DFT results

At the r2SCAN meta-GGA level, Sc<sub>2</sub>HfRu<sub>2</sub> in Cmmm shows a magnitude of C<sub>Q</sub>(Hf) of 470 MHz, a max. NQR freq. (Hf) of 101 MHz, an electric field gradient V<sub>zz</sub> at Ru of 4.37 ×10²¹ V/m², a Ru quadrupolar asymmetry parameter η<sub>Q</sub> of 0.34, a magnitude of C<sub>Q</sub>(Ru) of 48.6 MHz and a max. NQR freq. (Ru) of 14.3 MHz.
According to r2SCAN meta-GGA, BaRh<sub>2</sub>GaAs in I4mm has a magnitude of C<sub>Q</sub>(As) of 1.98 MHz and a max. NQR freq. (As) of 0.988 MHz.
According to r2SCAN meta-GGA, B20 CoGe in P213 has a magnitude of C<sub>Q</sub>(Ge) of 37.5 MHz and a max. NQR freq. (Ge) of 6.25 MHz.
At the r2SCAN+rVV10 level, Cs<sub>2</sub>Rb<sub>2</sub>OI<sub>2</sub> in I4/mmm shows a magnitude of C<sub>Q</sub>(Rb) of 51.4 MHz, a max. NQR freq. (Rb) of 25.8 MHz, an electric field gradient V<sub>zz</sub> at O of -1.34 ×10²¹ V/m², an O quadrupolar asymmetry parameter η<sub>Q</sub> of 0.00, a magnitude of C<sub>Q</sub>(O) of 0.830 MHz and a max. NQR freq. (O) of 0.249 MHz.
According to r2SCAN+rVV10, KScCl<sub>4</sub> in Pbcn has a magnitude of C<sub>Q</sub>(Sc) of 7.13 MHz and a max. NQR freq. (Sc) of 1.52 MHz.
According to r2SCAN meta-GGA, InAsO<sub>4</sub> in Pnma has a magnitude of C<sub>Q</sub>(As) of 28.8 MHz and a max. NQR freq. (As) of 16.1 MHz.
At the r2SCAN+rVV10 level, La3CuGeSe7 in P63 shows a magnitude of C<sub>Q</sub>(Cu) of 36.6 MHz, a max. NQR freq. (Cu) of 18.3 MHz, an electric field gradient V<sub>zz</sub> at Ge of -1.63 ×10²¹ V/m², a Ge quadrupolar asymmetry parameter η<sub>Q</sub> of 0.00, a magnitude of C<sub>Q</sub>(Ge) of 7.74 MHz and a max. NQR freq. (Ge) of 1.29 MHz.
According to r2SCAN+rVV10, Cs<sub>2</sub>PdICl<sub>3</sub> in Amm2 has a magnitude of C<sub>Q</sub>(I) of 1045 MHz and a max. NQR freq. (I) of 313 MHz.
According to r2SCAN meta-GGA, Sr2ScRh4Sn3 in P-4m2 has a magnitude of C<sub>Q</sub>(Sc) of 15.3 MHz and a max. NQR freq. (Sc) of 3.27 MHz.
According to r2SCAN meta-GGA, CaCu<sub>2</sub>GaGe in Imm2 has a magnitude of C<sub>Q</sub>(Ga) of 7.17 MHz, a max. NQR freq. (Ga) of 3.96 MHz, an electric field gradient V<sub>zz</sub> at Ge of -2.69 ×10²¹ V/m², a Ge quadrupolar asymmetry parameter η<sub>Q</sub> of 0.75, a magnitude of C<sub>Q</sub>(Ge) of 12.7 MHz and a max. NQR freq. (Ge) of 2.02 MHz.
At the r2SCAN meta-GGA level, BaCoAgP in P4/nmm shows a magnitude of C<sub>Q</sub>(Co) of 25.5 MHz, a max. NQR freq. (Co) of 5.46 MHz, an electric field gradient V<sub>zz</sub> at Ag of 12.6 ×10²¹ V/m², an Ag quadrupolar asymmetry parameter η<sub>Q</sub> of 0.00, an electric field gradient V<sub>zz</sub> at P of 0.18 ×10²¹ V/m² and a P quadrupolar asymmetry parameter η<sub>Q</sub> of 0.00.
At the r2SCAN meta-GGA level, MgRh<sub>6</sub>GeAs<sub>3</sub> in P-6m2 shows a magnitude of C<sub>Q</sub>(Ge) of 2.31 MHz, a max. NQR freq. (Ge) of 0.385 MHz, an electric field gradient V<sub>zz</sub> at As of -8.03 ×10²¹ V/m², an As quadrupolar asymmetry parameter η<sub>Q</sub> of 0.77, a magnitude of C<sub>Q</sub>(As) of 60.4 MHz and a max. NQR freq. (As) of 33.0 MHz.
At the r2SCAN meta-GGA level, Ba<sub>2</sub>La<sub>2</sub>Ge<sub>4</sub>O<sub>13</sub> in C2/c shows a magnitude of C<sub>Q</sub>(La) of 30.5 MHz and a max. NQR freq. (La) of 5.95 MHz.
At the r2SCAN meta-GGA level, Zr5Ga3O in P63/mcm shows a magnitude of C<sub>Q</sub>(O) of 0.237 MHz and a max. NQR freq. (O) of 0.071 MHz.
According to r2SCAN+U, CsBa2Fe2F11 in I4/mmm has a magnitude of C<sub>Q</sub>(Ba) of 8.95 MHz, a max. NQR freq. (Ba) of 4.48 MHz, an electric field gradient V<sub>zz</sub> at Fe of 1.88 ×10²¹ V/m² and a Fe quadrupolar asymmetry parameter η<sub>Q</sub> of 0.00.
At the r2SCAN meta-GGA level, Sr6CuAu in P-31c shows a magnitude of C<sub>Q</sub>(Cu) of 1.93 MHz and a max. NQR freq. (Cu) of 0.965 MHz.
At the r2SCAN+rVV10 level, K<sub>2</sub>Ca<sub>2</sub>SbP in P4mm shows a magnitude of C<sub>Q</sub>(Sb) of 96.5 MHz, a max. NQR freq. (Sb) of 29.0 MHz, an electric field gradient V<sub>zz</sub> at P of 0.88 ×10²¹ V/m² and a P quadrupolar asymmetry parameter η<sub>Q</sub> of 0.00.
According to r2SCAN meta-GGA, LaBi<sub>2</sub>O<sub>4</sub>Cl in P4/mmm has a magnitude of C<sub>Q</sub>(Bi) of 203 MHz, a max. NQR freq. (Bi) of 33.8 MHz, an electric field gradient V<sub>zz</sub> at O of 7.88 ×10²¹ V/m², an O quadrupolar asymmetry parameter η<sub>Q</sub> of 0.87, a magnitude of C<sub>Q</sub>(O) of 4.88 MHz and a max. NQR freq. (O) of 1.32 MHz.
At the r2SCAN+rVV10 level, NaCaI<sub>3</sub> in P-6c2 shows a magnitude of C<sub>Q</sub>(Ca) of 0.523 MHz, a max. NQR freq. (Ca) of 0.112 MHz, an electric field gradient V<sub>zz</sub> at I of -11.9 ×10²¹ V/m², an I quadrupolar asymmetry parameter η<sub>Q</sub> of 0.23, a magnitude of C<sub>Q</sub>(I) of 198 MHz and a max. NQR freq. (I) of 58.7 MHz.
According to r2SCAN meta-GGA, LaCo4Sn12 in Im-3 has a magnitude of C<sub>Q</sub>(Co) of 53.6 MHz, a max. NQR freq. (Co) of 11.3 MHz, an electric field gradient V<sub>zz</sub> at Sn of -20.7 ×10²¹ V/m² and a Sn quadrupolar asymmetry parameter η<sub>Q</sub> of 0.58.
At the r2SCAN+rVV10 level, Rb<sub>3</sub>NaNp<sub>3</sub>S<sub>8</sub> in R-3m shows a magnitude of C<sub>Q</sub>(Na) of 1.04 MHz and a max. NQR freq. (Na) of 0.519 MHz.
According to r2SCAN+U, CrTiSnO6 in P42nm has a magnitude of C<sub>Q</sub>(Ti) of 18.0 MHz, a max. NQR freq. (Ti) of 3.82 MHz, an electric field gradient V<sub>zz</sub> at Sn of 5.07 ×10²¹ V/m² and a Sn quadrupolar asymmetry parameter η<sub>Q</sub> of 0.07.
At the r2SCAN meta-GGA level, TiGa<sub>2</sub>Al in I4/mmm shows a magnitude of C<sub>Q</sub>(Ga) of 18.4 MHz, a max. NQR freq. (Ga) of 9.22 MHz, an electric field gradient V<sub>zz</sub> at Al of 3.53 ×10²¹ V/m², an Al quadrupolar asymmetry parameter η<sub>Q</sub> of 0.00, a magnitude of C<sub>Q</sub>(Al) of 12.5 MHz and a max. NQR freq. (Al) of 3.76 MHz.
At the r2SCAN meta-GGA level, Ca<sub>2</sub>Ni<sub>3</sub>CuGe<sub>4</sub> in P-4m2 shows a magnitude of C<sub>Q</sub>(Cu) of 8.67 MHz and a max. NQR freq. (Cu) of 4.34 MHz.
According to r2SCAN meta-GGA, LaHfCo in P4/nmm has a magnitude of C<sub>Q</sub>(Hf) of 1326 MHz, a max. NQR freq. (Hf) of 284 MHz, an electric field gradient V<sub>zz</sub> at Co of 5.07 ×10²¹ V/m², a Co quadrupolar asymmetry parameter η<sub>Q</sub> of 0.00, a magnitude of C<sub>Q</sub>(Co) of 51.5 MHz and a max. NQR freq. (Co) of 11.0 MHz.
According to r2SCAN+rVV10, RbMnP in P4/nmm has a magnitude of C<sub>Q</sub>(Mn) of 23.9 MHz, a max. NQR freq. (Mn) of 7.16 MHz, an electric field gradient V<sub>zz</sub> at P of -0.084 ×10²¹ V/m² and a P quadrupolar asymmetry parameter η<sub>Q</sub> of 0.00.
At the r2SCAN meta-GGA level, BiFeIO<sub>6</sub> in P-31c shows a magnitude of C<sub>Q</sub>(O) of 7.30 MHz and a max. NQR freq. (O) of 2.05 MHz.
At the r2SCAN meta-GGA level, TaMoSi in P-62m shows a magnitude of C<sub>Q</sub>(Mo) of 2.25 MHz and a max. NQR freq. (Mo) of 0.615 MHz.
At the r2SCAN meta-GGA level, TaCo<sub>2</sub>B<sub>2</sub> in I4/mmm shows a magnitude of C<sub>Q</sub>(Co) of 25.3 MHz, a max. NQR freq. (Co) of 5.43 MHz, an electric field gradient V<sub>zz</sub> at B of -0.05 ×10²¹ V/m², a B quadrupolar asymmetry parameter η<sub>Q</sub> of 0.00, a magnitude of C<sub>Q</sub>(B) of 0.044 MHz and a max. NQR freq. (B) of 0.022 MHz.
According to r2SCAN meta-GGA, osarsite (OsAsS) in P21/c has a magnitude of C<sub>Q</sub>(S) of 6.07 MHz and a max. NQR freq. (S) of 3.09 MHz.
At the r2SCAN meta-GGA level, Sc<sub>6</sub>Ni<sub>2</sub>N in P2<sub>1</sub>/c shows a magnitude of C<sub>Q</sub>(N) of 0.117 MHz and a max. NQR freq. (N) of 0.104 MHz.
According to r2SCAN meta-GGA, La<sub>3</sub>Mg<sub>3</sub>Pd<sub>2</sub>Au in P-62m has a magnitude of C<sub>Q</sub>(Mg) of 2.92 MHz, a max. NQR freq. (Mg) of 0.836 MHz, an electric field gradient V<sub>zz</sub> at Pd of 11.1 ×10²¹ V/m², a Pd quadrupolar asymmetry parameter η<sub>Q</sub> of 0.00, a magnitude of C<sub>Q</sub>(Pd) of 178 MHz and a max. NQR freq. (Pd) of 53.3 MHz.